Computed values

At the HISS level, a S-on-N substitution in aluminum nitride (net spin moment: 0 μB for charge +1, 1 μB for charge 0) (remark: this method missed its lab check) shows a transition level above valence band (+1/0) of 5.88 eV and a transition level below conduction band (+1/0) of 0.74 eV.

At the r²SCAN+rVV10 on rescaled r²SCAN geometries level, interstitial F in RuO2 in P42/mnm (under 1 bar of F2, if no compound forms) (remark: not checked against measurements; run without spin, though r2SCAN would give the crystal moments) shows a log10 of the solubility in F atoms per host atom (100 °C) of -25.3, a log10 of the solubility in F atoms per host atom (400 °C) of -15.8 and a log10 of the solubility in F atoms per host atom (800 °C) of -11.2.

At the r²SCAN+rVV10 level, the reaction AlMe3 → AlMe2* + Me* (dissociative adsorption) on bare siloxane-terminated α-quartz SiO$_2$(0001) (A$_{cell}$ = 1.44 nm²) (remark: another bond may react more easily; may be largely strain) shows a change in the cell's outward dipole (with the products adsorbed, from the surface before the step) of 0.29 e Å.

At the r²SCAN level, iodine trapped by the nickel vacancy in trinickel aluminide in Pm$\bar{3}$m, No. 221 (11 Ni and 1 Al neighbouring I, after migration of one Al from its own sublattice to that of Ni) (remark: run without spin, though r2SCAN would give the crystal moments) shows a vibrational energy ħω of I in the fixed host (lowest of three modes) of 18 meV, a vibrational energy ħω of I in the fixed host (middle of three modes) of 18 meV and a vibrational energy ħω of I in the fixed host (highest of three modes) of 21 meV.